Relaxed structures from a DFT study of the reaction O-H* + [Cu(iPr-amd)]2 → O-Cu2(iPr-amd)* + HiPr-amd (first ligand exchange; iPr-amd = N,N'-diisopropylacetamidinato) on α-cristobalite SiO2(101) with 4.9 single silanols per nm²

They can include metastable forms, forms that only their symmetry keeps from distorting, and reference structures, such as a clean host or a free molecule. Many lattices were held, and may come from another functional. Learned potentials proposed many of the starting structures, and made any amorphous part.

A slab (16 C, 2 Cu, 50 H, 4 N, 64 O and 32 Si atoms), relaxed in r2SCAN+rVV10 with the first 40 atoms held:
168
Lattice="12.8567 0 0 -2.0524 12.6918 0 0 0 27.5" pbc="T T F"
H 7.08 2.814 6
H 3.353 5.987 6
H -0.375 9.16 6
H 8.755 12.333 6
H 1.73 0.184 6.474
H 10.859 3.357 6.474
H 7.132 6.53 6.474
H 3.405 9.703 6.474
O 5.86 1.102 7.332
O 2.133 4.275 7.332
O 11.262 7.448 7.332
O 7.535 10.621 7.332
Si 6.589 2.542 7.355
Si 2.862 5.715 7.355
Si -0.866 8.888 7.355
Si 8.264 12.061 7.355
Si 2.254 0.294 7.843
O 9.266 0.518 7.774
Si 11.383 3.467 7.843
O 5.539 3.691 7.774
Si 7.656 6.64 7.843
O 1.812 6.864 7.774
Si 3.929 9.813 7.843
O 10.942 10.037 7.774
O 0 2.816 7.898
O 9.129 5.989 7.898
O 5.402 9.162 7.898
O 1.675 12.335 7.898
Si 5.232 0.017 8.345
O 2.383 1.84 8.29
Si 1.505 3.19 8.345
O 11.512 5.013 8.29
Si 10.634 6.363 8.345
O 7.785 8.186 8.29
Si 6.907 9.536 8.345
O 4.058 11.358 8.29
O 7.806 2.577 8.414
O 4.078 5.75 8.414
O 0.351 8.923 8.414
O 9.48 12.096 8.414
Si 1.646 8.068 8.849
Si 10.776 11.239 8.847
Si 9.107 1.719 8.856
O 10.41 2.675 8.866
Si 5.377 4.894 8.862
O 6.684 5.843 8.867
O 2.957 9.013 8.87
O -0.772 12.189 8.868
O 5.278 0.629 9.837
O 1.548 3.826 9.827
O 10.657 6.993 9.831
O 6.979 10.152 9.83
O 1.379 7.512 10.34
O 10.531 10.668 10.336
O 8.928 1.156 10.361
O 5.173 4.366 10.382
O 0.125 2.097 11.201
O 9.225 5.297 11.241
O 5.544 8.444 11.211
O 1.796 11.621 11.247
Si 4.645 0.339 11.291
Si 0.885 3.527 11.261
Si 10.004 6.719 11.276
Si 6.319 9.869 11.271
O 3.62 1.545 11.63
O -0.164 4.7 11.618
O 8.982 7.91 11.646
O 5.287 11.075 11.569
Si 11.07 10.838 11.85
Si 9.403 1.341 11.901
Si 5.633 4.539 11.929
Si 1.902 7.662 11.861
O 3.382 7.031 11.953
O -0.319 10.184 11.968
O 10.889 0.751 12.136
O 7.116 3.941 12.143
O 9.482 2.901 12.321
Si 4.887 7.482 12.341
O 2.015 9.201 12.348
O -1.644 12.393 12.27
O 5.804 0.334 12.417
Si 12.445 1.088 12.359
O 2.039 3.53 12.397
Si 8.665 4.291 12.39
O 5.707 6.084 12.411
O 11.174 6.715 12.394
O 7.461 9.879 12.417
Si 1.197 10.599 12.357
O 8.375 0.519 12.836
Si 3.362 2.67 12.762
Si -0.375 5.837 12.752
O 0.906 6.819 12.82
Si 8.799 9.046 12.793
O 10.05 10.07 12.838
Si 5.087 12.165 12.754
O 4.611 3.693 12.864
O 4.969 8.346 13.704
O -0.164 1.798 13.813
O 8.854 5.01 13.846
O 1.309 11.373 13.774
H 0.76 1.792 14.108
H 4.971 10.414 14.115
H 3.317 1.003 14.238
O 3.018 1.924 14.177
H 9.763 5.046 14.176
O -0.698 5.124 14.184
O 4.935 11.384 14.164
H -0.433 4.199 14.269
H 8.446 7.422 14.265
O 8.684 8.357 14.259
H -0.223 8.998 14.314
H 3.06 6.1 14.373
H 4.536 8.063 14.555
H 1.339 10.848 14.611
H 5.62 0.988 15.04
H 11.454 8.169 15.325
C -0.384 8.568 15.304
C 2.773 5.894 15.407
H 0.315 7.737 15.431
H 2.605 4.816 15.498
H 1.821 6.4 15.599
H 6.519 6.696 15.788
H 6.694 11.749 15.789
C 5.934 1.173 16.069
H 6.897 0.677 16.216
H 6.074 2.25 16.199
H 4.745 5.775 16.155
H -0.935 10.392 16.214
H 1.79 0.051 16.273
N 4.099 7.791 16.259
Cu 2.609 8.956 16.259
N 1.164 10.166 16.347
C 3.838 6.34 16.394
C -0.2 9.601 16.404
H 7.608 9.567 16.531
C 5.323 8.258 16.631
C 6.461 7.271 16.717
Cu 4.099 10.786 16.732
N 5.513 9.552 16.816
C 1.375 11.43 16.791
C 6.941 11.551 16.833
N 2.605 11.915 16.835
H 3.976 1.223 16.858
H 7.42 7.752 16.874
H 7.953 11.917 17.029
C 4.893 0.659 17.057
C 6.856 10.067 17.152
C 0.192 12.293 17.164
H 6.301 6.557 17.528
H 6.252 12.12 17.469
H -0.579 11.709 17.66
H 2.534 0.405 17.837
C 3.421 6.009 17.825
H 11.367 8.579 17.826
C -0.471 8.976 17.77
H 3.257 4.934 17.946
H 0.23 8.151 17.938
H 2.488 6.53 18.066
C 5.324 0.903 18.499
H 4.175 6.33 18.549
H -0.333 9.696 18.582
C 7.156 9.833 18.631
H 6.235 0.334 18.714
H 5.53 1.963 18.674
H 7.123 8.772 18.891
H 8.144 10.222 18.893
H 4.555 0.575 19.204
H 6.408 10.35 19.241

A slab (8 C, 2 Cu, 32 H, 2 N, 64 O and 32 Si atoms), relaxed in r2SCAN+rVV10 with the first 40 atoms held:
140
Lattice="12.8567 0 0 -2.0524 12.6918 0 0 0 27.5" pbc="T T F"
H 7.08 2.814 6
H 3.353 5.987 6
H -0.375 9.16 6
H 8.755 12.333 6
H 1.73 0.184 6.474
H 10.859 3.357 6.474
H 7.132 6.53 6.474
H 3.405 9.703 6.474
O 5.86 1.102 7.332
O 2.133 4.275 7.332
O 11.262 7.448 7.332
O 7.535 10.621 7.332
Si 6.589 2.542 7.355
Si 2.862 5.715 7.355
Si -0.866 8.888 7.355
Si 8.264 12.061 7.355
Si 2.254 0.295 7.843
O 9.267 0.518 7.773
Si 11.383 3.467 7.843
O 5.539 3.691 7.773
Si 7.656 6.64 7.843
O 1.812 6.864 7.773
Si 3.929 9.813 7.843
O 10.941 10.037 7.773
O 0 2.816 7.898
O 9.129 5.989 7.898
O 5.402 9.162 7.898
O 1.675 12.335 7.898
Si 5.232 0.017 8.345
O 2.383 1.84 8.29
Si 1.505 3.19 8.345
O 11.512 5.013 8.29
Si 10.634 6.363 8.345
O 7.785 8.186 8.29
Si 6.907 9.536 8.345
O 4.058 11.358 8.29
O 7.806 2.577 8.414
O 4.078 5.75 8.414
O 0.351 8.923 8.414
O 9.481 12.096 8.414
Si 1.646 8.068 8.848
Si 10.776 11.239 8.85
Si 9.106 1.718 8.86
O 10.409 2.674 8.863
Si 5.378 4.897 8.864
O 6.684 5.845 8.865
O 2.957 9.012 8.869
O -0.772 12.188 8.866
O 1.547 3.837 9.816
O 10.655 6.998 9.826
O 7.002 10.127 9.833
O 5.255 0.597 9.857
O 1.389 7.515 10.345
O 10.53 10.678 10.34
O 8.917 1.162 10.363
O 5.173 4.413 10.398
O 0.104 2.11 11.18
Si 0.857 3.543 11.236
O 9.173 5.325 11.215
Si 4.629 0.342 11.326
Si 9.968 6.738 11.258
O 5.428 8.549 11.262
Si 6.293 9.936 11.257
O 1.728 11.648 11.31
O 5.33 11.202 11.467
O -0.201 4.72 11.555
O 8.959 7.946 11.603
O 3.645 1.59 11.652
Si 9.364 1.36 11.911
Si 1.848 7.671 11.882
Si 11.022 10.861 11.87
Si 5.609 4.608 11.951
O -0.373 10.202 12.029
O 10.858 0.788 12.144
O 3.33 7.051 12.053
O 7.084 4.011 12.193
O 9.444 2.931 12.299
O -1.686 12.419 12.282
Si 12.415 1.122 12.355
O 2.008 3.57 12.37
Si 8.648 4.328 12.389
O 5.684 6.168 12.423
O 11.123 6.714 12.392
Si 4.83 7.536 12.363
O 1.968 9.212 12.368
O 7.395 9.861 12.435
Si 1.139 10.608 12.409
O 5.767 0.293 12.472
Si -0.432 5.818 12.721
Si 3.338 2.729 12.758
O 0.84 6.817 12.815
Si 8.753 9.044 12.785
O 9.976 10.1 12.832
Si 5.086 12.144 12.781
O 8.337 0.559 12.856
O 4.565 3.779 12.871
O -0.186 1.87 13.789
O 8.893 5.055 13.832
O 4.842 8.365 13.812
H 5.16 9.309 13.801
O 1.2 11.316 13.872
O 5.026 11.174 14.04
H 0.731 1.841 14.107
H -0.519 4.1 14.147
O -0.754 5.04 14.118
O 2.951 2.023 14.177
H 9.806 5.043 14.155
H 8.539 7.354 14.225
O 8.626 8.315 14.222
H 3.297 1.135 14.334
H 1.798 10.955 14.551
H 0.055 8.08 14.829
H 2.073 6.41 14.983
Cu 3.435 8.565 15.113
Cu 3.921 11.004 15.456
C -0.122 7.872 15.888
H 4.639 0.765 16
H -0.797 7.016 15.962
C 1.866 6.324 16.056
H 1.202 5.465 16.19
H -0.622 8.746 16.313
N 2.132 8.723 16.421
H 3.044 0.22 16.565
H 2.805 6.128 16.58
C 1.206 7.59 16.586
C 4.041 0.533 16.89
N 2.761 10.898 16.882
C 1.992 9.838 17.139
H 6.747 0.079 17.215
H 3.945 1.453 17.473
H 1.023 7.417 17.655
C 2.681 12.124 17.686
H 0.344 10.802 18.127
C 4.084 12.556 18.101
H 0.34 9.052 18.308
C 0.981 9.925 18.256
H 2.109 11.943 18.6
H 6.097 0.771 18.711
H 4.583 11.769 18.671
H 1.49 10.027 19.218

A slab (8 C, 2 Cu, 32 H, 2 N, 64 O and 32 Si atoms), relaxed in r2SCAN+rVV10 with the first 40 atoms held:
140
Lattice="12.8567 0 0 -2.0524 12.6918 0 0 0 27.5" pbc="T T F"
H 7.08 2.814 6
H 3.353 5.987 6
H -0.375 9.16 6
H 8.755 12.333 6
H 1.73 0.184 6.474
H 10.859 3.357 6.474
H 7.132 6.53 6.474
H 3.405 9.703 6.474
O 5.86 1.102 7.332
O 2.133 4.275 7.332
O 11.262 7.448 7.332
O 7.535 10.621 7.332
Si 6.589 2.542 7.355
Si 2.862 5.715 7.355
Si -0.866 8.888 7.355
Si 8.264 12.061 7.355
Si 2.254 0.295 7.843
O 9.267 0.518 7.773
Si 11.383 3.467 7.843
O 5.539 3.691 7.773
Si 7.656 6.64 7.843
O 1.812 6.864 7.773
Si 3.929 9.813 7.843
O 10.941 10.037 7.773
O 0 2.816 7.898
O 9.129 5.989 7.898
O 5.402 9.162 7.898
O 1.675 12.335 7.898
Si 5.232 0.017 8.345
O 2.383 1.84 8.29
Si 1.505 3.19 8.345
O 11.512 5.013 8.29
Si 10.634 6.363 8.345
O 7.785 8.186 8.29
Si 6.907 9.536 8.345
O 4.058 11.358 8.29
O 7.806 2.577 8.414
O 4.078 5.75 8.414
O 0.351 8.923 8.414
O 9.481 12.096 8.414
Si 1.648 8.059 8.85
Si 9.106 1.72 8.855
O 10.408 2.675 8.867
Si 5.379 4.893 8.85
O 6.68 5.851 8.864
O 2.951 9.018 8.865
Si 10.788 11.238 8.863
O -0.776 12.204 8.863
O 5.185 0.694 9.807
O 1.53 3.865 9.804
O 10.656 7.01 9.821
O 6.904 10.181 9.828
O 5.211 4.305 10.347
O 1.441 7.414 10.314
O 8.922 1.157 10.365
O 10.663 10.677 10.378
O 0.091 2.195 11.21
Si 0.841 3.632 11.234
Si 4.551 0.479 11.274
O 9.167 5.393 11.254
Si 9.977 6.799 11.263
O 5.452 8.566 11.302
Si 6.259 9.965 11.289
O 1.752 11.745 11.329
O -0.209 4.818 11.551
O 8.983 8.028 11.582
O 5.248 11.187 11.633
O 3.539 1.678 11.666
Si 1.93 7.668 11.838
Si 9.422 1.399 11.89
Si 5.673 4.56 11.879
Si -1.725 10.904 11.923
O 10.89 0.795 12.145
O 3.398 7.037 12.082
O 2.064 9.24 12.104
O 7.134 3.937 12.18
O 5.81 6.13 12.211
O 5.808 0.584 12.296
O 9.523 2.967 12.251
O -0.263 10.323 12.263
O -1.648 12.482 12.278
Si 12.442 1.172 12.368
O 1.995 3.704 12.361
Si 8.68 4.339 12.391
O 11.132 6.808 12.398
Si 4.92 7.47 12.382
O 7.442 10.006 12.391
Si 1.326 10.638 12.465
Si -0.404 5.927 12.721
Si 8.766 9.142 12.744
Si 5.027 12.377 12.695
Si 3.307 2.849 12.767
O 4.6 3.816 12.833
O 0.876 6.909 12.814
O 10.039 10.134 12.845
O 8.382 0.615 12.871
O -0.185 1.9 13.813
O 8.934 5.003 13.861
O 5.049 8.068 13.884
O 1.861 11.089 13.889
H 0.732 1.902 14.135
H 9.861 5 14.149
O -0.75 5.17 14.126
H 3.794 11.175 14.082
O 2.881 2.269 14.223
H -0.416 4.268 14.226
H 5.941 8.256 14.203
O 8.432 8.407 14.159
O 4.631 11.706 14.172
H 8.748 7.503 14.272
H 3.432 1.629 14.707
H 6.236 3.517 14.829
Cu 1.65 12.139 15.338
Cu 6.043 0.334 15.405
H 8.01 1.961 15.707
C 6.053 3.882 15.843
H 0.879 0.416 15.882
H 5.01 4.209 15.89
H 6.7 4.747 16.013
N 5.471 1.61 16.601
H 1.14 1.952 16.724
C 7.801 2.324 16.722
H -0.148 10.969 16.727
N 3.449 0.519 16.822
C 6.349 2.766 16.839
C 1.008 0.876 16.868
H 8.472 3.166 16.914
C 4.268 1.515 17.168
H 0.088 0.709 17.436
H 8.03 1.522 17.428
C 2.21 0.252 17.569
C -0.029 11.437 17.712
H 6.201 3.135 17.862
H 4.162 3.534 17.89
C 3.846 2.537 18.193
H 0.833 10.98 18.203
H 2.767 2.559 18.324
H -0.926 11.217 18.296
H 2.296 0.663 18.58
H 4.307 2.328 19.163

A slab (8 C, 2 Cu, 32 H, 2 N, 64 O and 32 Si atoms), relaxed in r2SCAN+rVV10 with the first 40 atoms held:
140
Lattice="12.8567 0 0 -2.0524 12.6918 0 0 0 27.5" pbc="T T F"
H 7.08 2.814 6
H 3.353 5.987 6
H -0.375 9.16 6
H 8.755 12.333 6
H 1.73 0.184 6.474
H 10.859 3.357 6.474
H 7.132 6.53 6.474
H 3.405 9.703 6.474
O 5.86 1.102 7.332
O 2.133 4.275 7.332
O 11.262 7.448 7.332
O 7.535 10.621 7.332
Si 6.589 2.542 7.355
Si 2.862 5.715 7.355
Si -0.866 8.888 7.355
Si 8.264 12.061 7.355
Si 2.254 0.295 7.843
O 9.267 0.518 7.773
Si 11.383 3.467 7.843
O 5.539 3.691 7.773
Si 7.656 6.64 7.843
O 1.812 6.864 7.773
Si 3.929 9.813 7.843
O 10.941 10.037 7.773
O 0 2.816 7.898
O 9.129 5.989 7.898
O 5.402 9.162 7.898
O 1.675 12.335 7.898
Si 5.232 0.017 8.345
O 2.383 1.84 8.29
Si 1.505 3.19 8.345
O 11.512 5.013 8.29
Si 10.634 6.363 8.345
O 7.785 8.186 8.29
Si 6.907 9.536 8.345
O 4.058 11.358 8.29
O 7.806 2.577 8.414
O 4.078 5.75 8.414
O 0.351 8.923 8.414
O 9.481 12.096 8.414
Si 5.378 4.89 8.847
Si 9.108 1.719 8.855
O 10.408 2.679 8.862
O 6.678 5.85 8.867
Si 1.653 8.069 8.854
O 2.957 9.02 8.867
Si 10.773 11.238 8.852
O -0.773 12.185 8.868
O 5.251 0.614 9.847
O 1.533 3.837 9.821
O 10.676 7.009 9.822
O 6.918 10.192 9.815
O 5.18 4.29 10.335
O 10.509 10.667 10.34
O 8.937 1.157 10.355
O 1.481 7.513 10.366
O 0.133 2.119 11.23
O 9.189 5.342 11.198
Si 4.623 0.393 11.32
Si 0.873 3.56 11.26
Si 9.987 6.75 11.25
O 5.448 8.583 11.251
Si 6.245 10.01 11.265
O 1.727 11.697 11.327
O 3.617 1.635 11.618
O -0.177 4.744 11.596
O 8.966 7.954 11.579
O 5.263 11.226 11.6
Si 9.401 1.374 11.895
Si 5.669 4.523 11.858
Si 1.917 7.714 11.912
Si 11.034 10.831 11.863
O -0.354 10.18 11.972
O 10.882 0.769 12.138
O 7.139 3.922 12.118
O 5.793 6.11 12.162
O 3.404 7.121 12.186
O 9.542 2.951 12.254
Si 8.685 4.309 12.349
Si 4.965 7.476 12.31
O -1.679 12.386 12.283
Si 12.436 1.099 12.375
O 2.036 3.62 12.383
O 11.136 6.74 12.393
O 2.008 9.262 12.357
O 7.431 9.969 12.363
Si 1.141 10.631 12.397
O 5.758 0.414 12.461
Si 3.363 2.763 12.747
Si -0.399 5.873 12.737
Si 8.72 9.075 12.722
O 8.346 0.638 12.844
O 4.615 3.789 12.842
O 0.869 6.877 12.821
O 10.017 10.034 12.847
Si 5.056 12.261 12.869
O -0.167 1.807 13.827
O 8.889 5.035 13.801
O 5.283 8.071 13.83
O 1.149 11.332 13.859
H 0.752 1.781 14.138
H 6.209 8.296 14.051
O 8.294 8.319 14.111
O 3.006 2.069 14.178
H 9.782 4.97 14.169
O -0.708 5.151 14.167
H 8.615 7.415 14.23
H -0.419 4.233 14.256
O 4.981 11.522 14.252
H 3.42 1.217 14.364
H 2.226 6.092 14.638
H 1.541 10.88 14.63
Cu 3.914 8.377 15.102
Cu 3.74 10.87 15.368
H 3.753 5.845 15.516
C 2.658 5.836 15.606
H 2.36 4.813 15.857
H 2.931 0.017 16.04
H 4.673 0.404 16.021
N 2.553 8.181 16.327
N 2.387 10.471 16.586
C 3.816 0.162 16.664
C 2.2 6.798 16.695
H 1.109 6.697 16.77
C 2.004 9.23 16.927
H 3.638 1.016 17.323
C 2.054 11.599 17.476
H 0.062 9.671 17.727
H 3.935 6.494 17.933
H 4.11 12.106 17.903
C 2.847 6.415 18.025
H 0.598 8.021 18.045
C 0.929 9.052 17.969
H 1.151 11.374 18.05
H 2.601 5.383 18.295
C 3.203 11.835 18.454
H 2.531 7.067 18.841
H 1.287 9.362 18.955
H 3.42 10.93 19.029
H 2.967 12.643 19.153

A slab (8 C, 2 Cu, 32 H, 2 N, 64 O and 32 Si atoms), relaxed in r2SCAN+rVV10 with the first 40 atoms held:
140
Lattice="12.8567 0 0 -2.0524 12.6918 0 0 0 27.5" pbc="T T F"
H 7.08 2.814 6
H 3.353 5.987 6
H -0.375 9.16 6
H 8.755 12.333 6
H 1.73 0.184 6.474
H 10.859 3.357 6.474
H 7.132 6.53 6.474
H 3.405 9.703 6.474
O 5.86 1.102 7.332
O 2.133 4.275 7.332
O 11.262 7.448 7.332
O 7.535 10.621 7.332
Si 6.589 2.542 7.355
Si 2.862 5.715 7.355
Si -0.866 8.888 7.355
Si 8.264 12.061 7.355
Si 2.254 0.294 7.843
O 9.266 0.518 7.774
Si 11.383 3.467 7.843
O 5.539 3.691 7.774
Si 7.656 6.64 7.843
O 1.812 6.864 7.774
Si 3.929 9.813 7.843
O 10.942 10.037 7.774
O 0 2.816 7.898
O 9.129 5.989 7.898
O 5.402 9.162 7.898
O 1.675 12.335 7.898
Si 5.232 0.017 8.345
O 2.383 1.84 8.29
Si 1.505 3.19 8.345
O 11.512 5.013 8.29
Si 10.634 6.363 8.345
O 7.785 8.186 8.29
Si 6.907 9.536 8.345
O 4.058 11.358 8.29
O 7.806 2.577 8.414
O 4.078 5.75 8.414
O 0.351 8.923 8.414
O 9.48 12.096 8.414
Si 9.099 1.718 8.848
O 10.41 2.667 8.868
Si 5.38 4.891 8.853
O 6.681 5.849 8.868
Si 1.649 8.069 8.861
O 2.96 9.013 8.866
Si 10.779 11.241 8.851
O -0.773 12.195 8.868
O 5.322 0.674 9.805
O 10.667 7.005 9.823
O 6.908 10.153 9.841
O 1.546 3.774 9.859
O 8.841 1.146 10.333
O 5.196 4.305 10.35
O 1.433 7.54 10.375
O 10.563 10.685 10.351
O 1.84 11.609 11.132
Si 4.637 0.348 11.216
O 9.239 5.296 11.213
O 0.041 2.145 11.281
Si 0.891 3.52 11.312
Si 10.003 6.726 11.26
O 5.505 8.489 11.318
Si 6.276 9.914 11.308
O 3.575 1.54 11.507
O 8.968 7.91 11.618
O -0.067 4.768 11.665
O 5.266 11.12 11.671
Si 9.373 1.32 11.848
Si 5.675 4.495 11.886
Si 1.922 7.741 11.912
Si 11.081 10.863 11.875
O 10.828 0.636 11.968
O -0.288 10.273 12.034
O 7.16 3.91 12.131
O 3.38 7.076 12.094
O 9.542 2.881 12.246
O 5.737 6.049 12.3
O -1.7 12.417 12.333
O 5.761 0.417 12.371
Si 12.327 1.077 12.36
Si 8.715 4.264 12.356
O 11.166 6.741 12.383
Si 4.917 7.441 12.413
O 2.045 9.286 12.36
O 7.465 9.921 12.409
Si 1.249 10.705 12.366
O 2.037 3.434 12.471
Si 3.409 2.613 12.694
O 4.639 3.646 12.811
Si -0.358 5.914 12.771
Si 8.78 9.049 12.759
O 10.06 10.037 12.825
Si 5.032 12.269 12.8
O 8.355 0.575 12.852
O 0.881 6.941 12.87
O 1.463 11.564 13.705
O 12.399 1.826 13.802
O 8.952 4.962 13.816
H 3.62 0.75 13.908
O 5.02 8.056 13.908
O 3.314 1.683 14.08
H 9.871 4.964 14.122
O -0.722 5.208 14.198
O 8.524 8.344 14.204
H 5.875 8.379 14.212
H -0.357 4.327 14.349
H 8.678 7.392 14.251
O 4.826 11.652 14.28
H -1.223 9.134 14.451
H 3.943 11.301 14.452
H 12.523 1.315 14.627
Cu 0.163 11.455 14.988
Cu 1.909 1.224 15.297
C -0.897 8.892 15.464
H 0.198 8.958 15.508
H -1.171 7.853 15.668
H 11.952 3.15 15.984
H 0.849 3.449 16.105
N -1.21 11.221 16.193
N 0.496 0.812 16.441
H 10.233 9.66 16.428
C -1.539 9.81 16.497
C -0.058 3.198 16.673
C -1.876 12.222 16.74
C 0.122 1.873 17.396
H -0.24 4.007 17.384
H 8.967 12.589 17.373
H 9.507 10.936 17.668
C 9.82 11.975 17.67
H 12.02 1.632 17.867
C -1.042 9.436 17.892
H 0.042 9.573 17.942
H 2.142 2.278 18.044
H -1.265 8.388 18.108
C 1.184 1.986 18.488
H -1.494 10.051 18.672
H 10.078 12.246 18.698
H 1.331 1.027 18.993
H 0.907 2.735 19.235

A slab (8 C, 2 Cu, 32 H, 2 N, 64 O and 32 Si atoms), relaxed in r2SCAN+rVV10 with the first 40 atoms held:
140
Lattice="12.8567 0 0 -2.0524 12.6918 0 0 0 27.5" pbc="T T F"
H 7.08 2.814 6
H 3.353 5.987 6
H -0.375 9.16 6
H 8.755 12.333 6
H 1.73 0.184 6.474
H 10.859 3.357 6.474
H 7.132 6.53 6.474
H 3.405 9.703 6.474
O 5.86 1.102 7.332
O 2.133 4.275 7.332
O 11.262 7.448 7.332
O 7.535 10.621 7.332
Si 6.589 2.542 7.355
Si 2.862 5.715 7.355
Si -0.866 8.888 7.355
Si 8.264 12.061 7.355
Si 2.254 0.295 7.843
O 9.267 0.518 7.773
Si 11.383 3.467 7.843
O 5.539 3.691 7.773
Si 7.656 6.64 7.843
O 1.812 6.864 7.773
Si 3.929 9.813 7.843
O 10.941 10.037 7.773
O 0 2.816 7.898
O 9.129 5.989 7.898
O 5.402 9.162 7.898
O 1.675 12.335 7.898
Si 5.232 0.017 8.345
O 2.383 1.84 8.29
Si 1.505 3.19 8.345
O 11.512 5.013 8.29
Si 10.634 6.363 8.345
O 7.785 8.186 8.29
Si 6.907 9.536 8.345
O 4.058 11.358 8.29
O 7.806 2.577 8.414
O 4.078 5.75 8.414
O 0.351 8.923 8.414
O 9.481 12.096 8.414
Si 1.646 8.068 8.849
Si 10.775 11.239 8.848
Si 9.106 1.717 8.862
O 10.408 2.674 8.865
Si 5.378 4.897 8.859
O 6.684 5.846 8.866
O 2.956 9.013 8.869
O -0.773 12.189 8.866
O 1.536 3.828 9.824
O 10.655 6.998 9.825
O 7.013 10.16 9.818
O 5.251 0.597 9.858
O 1.399 7.511 10.347
O 10.524 10.666 10.332
O 8.916 1.157 10.366
O 5.175 4.397 10.388
O 0.1 2.113 11.209
O 9.217 5.294 11.221
O 5.451 8.535 11.174
Si 6.295 9.933 11.232
Si 4.625 0.353 11.329
Si 0.86 3.542 11.255
Si 9.977 6.727 11.259
O 1.7 11.674 11.317
O 5.303 11.17 11.473
O -0.183 4.728 11.595
O 8.943 7.914 11.602
O 3.661 1.613 11.663
Si 9.361 1.33 11.919
Si 5.63 4.605 11.932
Si 1.872 7.685 11.881
Si 11.019 10.84 11.86
O 3.359 7.071 12.043
O -0.375 10.177 12.009
O 10.858 0.763 12.146
O 7.099 3.999 12.173
O 9.438 2.897 12.326
Si 4.875 7.539 12.302
O 1.992 9.23 12.345
O -1.684 12.398 12.272
Si 12.414 1.1 12.365
O 2.016 3.571 12.386
Si 8.663 4.307 12.392
O 5.72 6.17 12.377
O 11.14 6.737 12.384
O 7.388 9.849 12.417
Si 1.132 10.606 12.396
O 5.764 0.288 12.474
Si -0.413 5.854 12.736
Si 3.358 2.752 12.77
O 0.862 6.85 12.831
Si 8.742 9.025 12.775
O 9.971 10.076 12.816
Si 5.066 12.115 12.788
O 8.338 0.509 12.855
O 4.582 3.807 12.872
O 4.982 8.378 13.736
H 5.179 9.36 13.726
O -0.187 1.818 13.813
O 8.89 5.046 13.831
O 1.197 11.302 13.863
O 4.97 11.146 14.047
H 0.732 1.794 14.121
O 3 2.065 14.205
H -0.466 4.204 14.243
O -0.745 5.126 14.158
H 9.802 5.058 14.159
H 8.519 7.345 14.223
O 8.605 8.306 14.215
H 3.426 1.224 14.406
H 1.625 10.835 14.601
H 1.639 6.208 15.103
Cu 3.753 8.313 15.169
Cu 3.808 10.812 15.404
H 3.33 5.835 15.507
C 2.309 5.902 15.908
H 4.889 0.399 15.975
H 3.156 -0.001 16.108
H 2.021 4.899 16.237
N 2.604 8.228 16.598
C 4.063 0.216 16.678
N 2.611 10.534 16.795
C 2.255 6.88 17.075
C 2.239 9.329 17.248
H 3.903 1.131 17.253
H 1.224 6.872 17.448
C 2.349 11.741 17.596
H 4.231 6.407 17.791
H 4.432 12.259 17.831
C 3.209 6.437 18.182
H 1.481 11.584 18.242
H 0.428 9.745 18.333
H 2.95 5.437 18.543
C 1.388 9.246 18.491
C 3.561 12.065 18.467
H 1.191 8.223 18.791
H 3.195 7.125 19.031
H 5.431 0.259 19.082
H 3.811 11.228 19.124
H 1.882 9.749 19.326

A free molecule (8 C, 18 H and 2 N atoms), relaxed in r2SCAN+rVV10:
28
pbc="F F F"
H -0.362 -2.46 0.19
C -2.067 -2.287 -1.745
C -1.041 -1.228 -1.379
C 0.093 -1.16 -2.399
N -0.547 -1.495 -0.034
C 0.129 -0.549 0.698
C 0.714 -1.073 1.99
N 0.187 0.654 0.267
C 0.805 1.691 1.072
C 1.689 2.542 0.167
C -0.287 2.54 1.719
H -2.474 -2.099 -2.741
H -2.892 -2.304 -1.029
H -1.608 -3.282 -1.763
H -1.522 -0.246 -1.33
H 0.822 -0.405 -2.102
H 0.595 -2.131 -2.475
H -0.292 -0.899 -3.389
H 0.461 -2.122 2.148
H 1.802 -0.977 1.989
H 0.337 -0.504 2.842
H 1.439 1.279 1.875
H 2.48 1.935 -0.28
H 2.151 3.361 0.725
H 1.088 2.962 -0.645
H -0.935 2.957 0.943
H 0.142 3.362 2.297
H -0.908 1.935 2.387
